DFT results

Q: What does DFT-PBEsol give for AlInN2 (space group No. 156) (remark: doubtful: it includes the strain energy of another functional's geometry)?
A: The excess enthalpy over a mechanical mixture of P63mc AlN and P63mc InN is 113.7 meV atom⁻¹.